Relaxed structures from a DFT study of SiHMe3 adsorbed on α-cristobalite SiO2(101) with 4.9 F per nm²

They can include metastable forms and reference structures, such as a clean host or a free molecule. Learned potentials proposed many of the starting structures, and made any amorphous part.

A slab (C3F8H18O56Si33), relaxed in r2SCAN+rVV10 with the first 40 atoms held:
118
Lattice="12.8567 0 0 -2.0524 12.6918 0 0 0 29" pbc="T T F"
H 7.08 2.814 5
H 3.353 5.987 5
H -0.375 9.16 5
H 8.755 12.333 5
H 1.73 0.184 5.474
H 10.859 3.357 5.474
H 7.132 6.53 5.474
H 3.405 9.703 5.474
O 5.86 1.102 6.332
O 2.133 4.275 6.332
O 11.262 7.448 6.332
O 7.535 10.621 6.332
Si 6.589 2.542 6.355
Si 2.862 5.715 6.355
Si -0.866 8.888 6.355
Si 8.264 12.061 6.355
Si 2.254 0.294 6.843
O 9.267 0.518 6.773
Si 11.383 3.467 6.843
O 5.539 3.691 6.773
Si 7.656 6.64 6.843
O 1.812 6.864 6.773
Si 3.929 9.813 6.843
O 10.941 10.037 6.773
O 0 2.816 6.898
O 9.129 5.989 6.898
O 5.402 9.162 6.898
O 1.675 12.335 6.898
Si 5.232 0.017 7.345
O 2.383 1.84 7.29
Si 1.505 3.19 7.345
O 11.512 5.013 7.29
Si 10.634 6.363 7.345
O 7.785 8.186 7.29
Si 6.907 9.536 7.345
O 4.058 11.358 7.29
O 7.806 2.577 7.414
O 4.078 5.75 7.414
O 0.351 8.923 7.414
O 9.48 12.096 7.414
Si 9.104 1.718 7.845
Si 5.376 4.892 7.845
Si 1.649 8.065 7.844
Si 10.778 11.237 7.845
O 10.408 2.673 7.866
O 6.68 5.846 7.866
O 2.954 9.019 7.865
O -0.775 12.192 7.866
O 5.261 0.646 8.834
O 1.534 3.819 8.833
O 10.668 6.991 8.834
O 6.941 10.164 8.834
O 8.904 1.121 9.33
O 5.173 4.299 9.331
O 1.439 7.474 9.329
O 10.58 10.641 9.331
Si 4.712 0.35 10.322
O 0.249 2.091 10.31
Si 0.991 3.527 10.324
O 9.395 5.261 10.314
Si 10.124 6.703 10.325
O 5.678 8.42 10.308
Si 6.396 9.867 10.323
O 1.93 11.601 10.302
O 9.073 7.851 10.746
O 5.339 11.01 10.746
Si 9.517 1.262 10.82
O 3.655 1.487 10.753
Si 5.793 4.429 10.819
O -0.056 4.676 10.753
O 3.54 6.964 10.843
Si 2.066 7.616 10.813
Si -1.662 10.785 10.82
O 10.989 0.604 10.882
O 7.271 3.784 10.863
O -0.191 10.126 10.883
O 9.66 2.812 11.249
O 2.21 9.164 11.248
O -1.521 12.337 11.245
Si 12.496 0.981 11.303
Si 8.774 4.152 11.302
O 5.922 5.977 11.264
Si 5.04 7.319 11.297
Si 1.318 10.498 11.303
O 5.93 0.385 11.38
O 2.211 3.558 11.376
O 11.338 6.741 11.385
O 7.612 9.916 11.382
O 8.537 0.476 11.826
Si 3.51 2.71 11.802
O 4.837 3.613 11.82
Si -0.212 5.895 11.799
O 1.086 6.839 11.824
Si 8.913 9.064 11.799
O 10.217 10.004 11.832
Si 5.181 12.227 11.796
F 12.529 1.556 12.767
F 8.796 4.724 12.766
F 5.064 7.918 12.753
F 1.353 11.08 12.763
F 3.3 2.138 13.246
F -0.415 5.329 13.247
F 8.702 8.486 13.24
F 4.974 11.652 13.239
H 3.252 5.448 13.274
H 3.069 8.205 14.455
Si 3.241 5.734 14.744
H 1.472 7.468 14.652
H 5.641 6.387 14.866
C 2.51 7.437 14.993
H 1.17 4.441 15.193
H 5.434 4.655 15.151
C 5.007 5.642 15.35
H 2.6 3.443 15.463
C 2.187 4.445 15.589
H 2.515 7.706 16.052
H 5.058 5.81 16.428
H 2.126 4.649 16.661

A slab (C3F8H18O56Si33), relaxed in r2SCAN+rVV10 with the first 40 atoms held:
118
Lattice="12.8567 0 0 -2.0524 12.6918 0 0 0 29" pbc="T T F"
H 7.08 2.814 5
H 3.353 5.987 5
H -0.375 9.16 5
H 8.755 12.333 5
H 1.73 0.184 5.474
H 10.859 3.357 5.474
H 7.132 6.53 5.474
H 3.405 9.703 5.474
O 5.86 1.102 6.332
O 2.133 4.275 6.332
O 11.262 7.448 6.332
O 7.535 10.621 6.332
Si 6.589 2.542 6.355
Si 2.862 5.715 6.355
Si -0.866 8.888 6.355
Si 8.264 12.061 6.355
Si 2.254 0.294 6.843
O 9.267 0.518 6.773
Si 11.383 3.467 6.843
O 5.539 3.691 6.773
Si 7.656 6.64 6.843
O 1.812 6.864 6.773
Si 3.929 9.813 6.843
O 10.941 10.037 6.773
O 0 2.816 6.898
O 9.129 5.989 6.898
O 5.402 9.162 6.898
O 1.675 12.335 6.898
Si 5.232 0.017 7.345
O 2.383 1.84 7.29
Si 1.505 3.19 7.345
O 11.512 5.013 7.29
Si 10.634 6.363 7.345
O 7.785 8.186 7.29
Si 6.907 9.536 7.345
O 4.058 11.358 7.29
O 7.806 2.577 7.414
O 4.078 5.75 7.414
O 0.351 8.923 7.414
O 9.48 12.096 7.414
Si 9.104 1.718 7.845
Si 5.376 4.892 7.845
Si 1.649 8.065 7.844
Si 10.778 11.237 7.845
O 10.408 2.673 7.866
O 6.68 5.846 7.866
O 2.953 9.018 7.866
O -0.775 12.192 7.866
O 5.263 0.646 8.834
O 1.533 3.819 8.833
O 10.668 6.99 8.835
O 6.94 10.163 8.834
O 8.903 1.121 9.329
O 5.172 4.298 9.33
O 1.438 7.473 9.328
O 10.58 10.64 9.33
Si 4.711 0.351 10.32
O 0.24 2.096 10.309
Si 0.988 3.529 10.323
O 9.391 5.264 10.316
Si 10.122 6.704 10.325
O 5.675 8.421 10.31
Si 6.394 9.868 10.323
O 1.926 11.603 10.297
O 3.653 1.488 10.749
O 9.072 7.855 10.744
O 5.338 11.012 10.745
Si 9.515 1.262 10.82
Si 5.791 4.428 10.818
O -0.054 4.682 10.753
O 3.537 6.963 10.844
Si 2.064 7.617 10.812
Si -1.663 10.787 10.819
O 10.986 0.603 10.885
O 7.269 3.783 10.863
O -0.192 10.126 10.885
O 9.66 2.814 11.247
O 2.212 9.167 11.243
O -1.521 12.34 11.239
Si 12.494 0.982 11.303
Si 8.772 4.152 11.302
O 5.92 5.976 11.262
Si 5.038 7.318 11.297
Si 1.317 10.5 11.3
O 5.926 0.383 11.381
O 2.208 3.554 11.375
O 11.336 6.742 11.387
O 7.609 9.916 11.383
O 8.533 0.479 11.826
Si 3.509 2.708 11.799
O 4.836 3.612 11.819
Si -0.213 5.899 11.801
O 1.082 6.848 11.826
Si 8.912 9.067 11.799
O 10.214 10.009 11.832
Si 5.178 12.228 11.796
F 12.53 1.555 12.767
F 8.792 4.723 12.767
F 5.063 7.912 12.755
F 1.356 11.083 12.76
F 3.303 2.133 13.243
F -0.414 5.332 13.248
H 3.177 5.413 13.247
F 8.703 8.487 13.239
F 4.973 11.651 13.238
H 3.201 8.127 14.528
Si 3.258 5.643 14.725
H 5.696 6.154 14.718
H 1.581 7.463 14.783
H 5.401 4.431 14.977
C 2.631 7.37 15.069
H 1.147 4.447 15.24
C 5.047 5.435 15.223
H 2.532 3.364 15.396
C 2.182 4.38 15.581
H 2.703 7.601 16.135
H 5.174 5.575 16.299
H 2.189 4.546 16.661

A slab (C3F8H18O56Si33), relaxed in r2SCAN+rVV10 with the first 40 atoms held:
118
Lattice="12.8567 0 0 -2.0524 12.6918 0 0 0 29" pbc="T T F"
H 7.08 2.814 5
H 3.353 5.987 5
H -0.375 9.16 5
H 8.755 12.333 5
H 1.73 0.184 5.474
H 10.859 3.357 5.474
H 7.132 6.53 5.474
H 3.405 9.703 5.474
O 5.86 1.102 6.332
O 2.133 4.275 6.332
O 11.262 7.448 6.332
O 7.535 10.621 6.332
Si 6.589 2.542 6.355
Si 2.862 5.715 6.355
Si -0.866 8.888 6.355
Si 8.264 12.061 6.355
Si 2.254 0.294 6.843
O 9.267 0.518 6.773
Si 11.383 3.467 6.843
O 5.539 3.691 6.773
Si 7.656 6.64 6.843
O 1.812 6.864 6.773
Si 3.929 9.813 6.843
O 10.941 10.037 6.773
O 0 2.816 6.898
O 9.129 5.989 6.898
O 5.402 9.162 6.898
O 1.675 12.335 6.898
Si 5.232 0.017 7.345
O 2.383 1.84 7.29
Si 1.505 3.19 7.345
O 11.512 5.013 7.29
Si 10.634 6.363 7.345
O 7.785 8.186 7.29
Si 6.907 9.536 7.345
O 4.058 11.358 7.29
O 7.806 2.577 7.414
O 4.078 5.75 7.414
O 0.351 8.923 7.414
O 9.48 12.096 7.414
Si 9.106 1.717 7.847
Si 5.376 4.892 7.845
Si 1.649 8.065 7.844
Si 10.778 11.238 7.843
O 10.407 2.676 7.864
O 6.68 5.847 7.866
O 2.953 9.019 7.866
O -0.774 12.191 7.865
O 5.261 0.646 8.834
O 1.537 3.825 8.831
O 10.66 6.996 8.833
O 6.936 10.164 8.834
O 8.926 1.113 9.331
O 5.17 4.3 9.33
O 1.444 7.472 9.329
O 10.571 10.643 9.327
Si 4.683 0.38 10.316
O 0.201 2.126 10.29
Si 0.958 3.555 10.312
O 9.313 5.322 10.314
Si 10.086 6.74 10.319
O 5.614 8.476 10.325
Si 6.367 9.905 10.32
O 1.879 11.642 10.306
O 3.645 1.549 10.711
O -0.078 4.724 10.711
O 9.06 7.917 10.72
O 5.328 11.076 10.71
Si 9.506 1.302 10.832
Si 5.764 4.462 10.825
Si 2.041 7.634 10.823
Si -1.681 10.809 10.817
O 7.23 3.796 10.914
O 3.51 6.971 10.908
O -0.217 10.137 10.899
O 10.972 0.638 10.96
O 9.649 2.869 11.186
O 5.914 6.019 11.231
O 2.19 9.191 11.229
O -1.526 12.367 11.213
Si 12.496 1.013 11.31
Si 8.742 4.187 11.304
Si 5.02 7.352 11.314
Si 1.292 10.522 11.304
O 5.881 0.409 11.395
O 2.158 3.58 11.391
O 11.294 6.759 11.389
O 7.572 9.947 11.392
O 8.485 0.548 11.822
Si 3.474 2.742 11.788
O 4.765 3.7 11.831
Si -0.249 5.917 11.787
O 1.045 6.872 11.831
Si 8.887 9.108 11.797
O 10.186 10.055 11.836
Si 5.153 12.272 11.781
F -0.221 1.591 12.767
F 8.801 4.739 12.774
F 5.067 7.912 12.782
F 1.34 11.092 12.768
F 3.28 2.137 13.219
F -0.445 5.313 13.218
F 8.686 8.504 13.228
F 4.97 11.664 13.216
H 7.869 11.625 13.637
H 10.061 1.931 13.78
H 9.585 11.985 13.898
C 8.596 12.001 14.361
Si 10.187 1.025 14.96
H 7.754 0.574 15.192
H 8.619 11.298 15.197
H 12.479 1.755 15.558
C 8.538 0.976 15.835
C 11.521 1.702 16.078
H 8.232 1.974 16.157
H 11.273 2.708 16.424
H 8.591 0.342 16.724
H 11.65 1.069 16.959

A slab (C3F8H18O56Si33), relaxed in r2SCAN+rVV10 with the first 40 atoms held:
118
Lattice="12.8567 0 0 -2.0524 12.6918 0 0 0 29" pbc="T T F"
H 7.08 2.814 5
H 3.353 5.987 5
H -0.375 9.16 5
H 8.755 12.333 5
H 1.73 0.184 5.474
H 10.859 3.357 5.474
H 7.132 6.53 5.474
H 3.405 9.703 5.474
O 5.86 1.102 6.332
O 2.133 4.275 6.332
O 11.262 7.448 6.332
O 7.535 10.621 6.332
Si 6.589 2.542 6.355
Si 2.862 5.715 6.355
Si -0.866 8.888 6.355
Si 8.264 12.061 6.355
Si 2.254 0.294 6.843
O 9.267 0.518 6.773
Si 11.383 3.467 6.843
O 5.539 3.691 6.773
Si 7.656 6.64 6.843
O 1.812 6.864 6.773
Si 3.929 9.813 6.843
O 10.941 10.037 6.773
O 0 2.816 6.898
O 9.129 5.989 6.898
O 5.402 9.162 6.898
O 1.675 12.335 6.898
Si 5.232 0.017 7.345
O 2.383 1.84 7.29
Si 1.505 3.19 7.345
O 11.512 5.013 7.29
Si 10.634 6.363 7.345
O 7.785 8.186 7.29
Si 6.907 9.536 7.345
O 4.058 11.358 7.29
O 7.806 2.577 7.414
O 4.078 5.75 7.414
O 0.351 8.923 7.414
O 9.48 12.096 7.414
Si 9.104 1.718 7.846
Si 5.376 4.891 7.845
Si 1.649 8.064 7.845
Si 10.779 11.238 7.845
O 10.408 2.673 7.866
O 6.68 5.846 7.866
O 2.953 9.019 7.866
O -0.774 12.192 7.865
O 5.266 0.649 8.832
O 1.535 3.818 8.834
O 10.662 6.991 8.834
O 6.937 10.165 8.834
O 8.904 1.123 9.331
O 5.175 4.297 9.33
O 1.446 7.472 9.33
O 10.579 10.642 9.329
Si 4.706 0.367 10.317
O 0.224 2.111 10.311
Si 0.973 3.543 10.321
O 9.362 5.28 10.317
Si 10.108 6.714 10.324
O 5.641 8.451 10.315
Si 6.381 9.887 10.322
O 1.915 11.621 10.297
O 3.657 1.521 10.729
O -0.068 4.703 10.73
O 9.063 7.872 10.736
O 5.334 11.044 10.732
Si 9.508 1.276 10.825
Si 5.78 4.447 10.823
Si 2.055 7.619 10.821
Si -1.671 10.8 10.82
O 10.977 0.614 10.902
O 7.25 3.787 10.895
O 3.527 6.963 10.886
O -0.2 10.141 10.893
O 9.652 2.83 11.24
O 5.925 6 11.241
O 2.197 9.173 11.241
O -1.524 12.356 11.226
Si 12.487 0.995 11.309
Si 8.759 4.165 11.31
Si 5.034 7.337 11.307
Si 1.312 10.512 11.297
O 5.913 0.401 11.386
O 2.185 3.571 11.386
O 11.321 6.75 11.386
O 7.592 9.925 11.386
O 8.519 0.504 11.833
Si 3.493 2.725 11.793
O 4.792 3.672 11.829
Si -0.23 5.904 11.8
O 1.078 6.838 11.831
Si 8.901 9.08 11.794
O 10.198 10.028 11.826
Si 5.169 12.248 11.796
F 12.537 1.566 12.772
F 8.798 4.735 12.774
F 5.07 7.908 12.771
F 1.365 11.1 12.757
F 3.29 2.132 13.228
F -0.434 5.3 13.231
F 8.698 8.499 13.235
F 4.963 11.659 13.232
H -0.135 8.838 13.47
H -0.896 11.848 13.941
H 11.192 8.233 14.117
C -0.659 8.561 14.388
H 10.353 11.265 14.4
H -0.135 7.707 14.824
C -1.504 11.495 14.777
H 1.646 10.712 15.346
H -1.598 12.323 15.483
Si -0.716 10.002 15.587
C 1.006 10.417 16.181
H 1.472 9.563 16.675
H -1.551 9.597 16.754
H 0.989 11.244 16.894
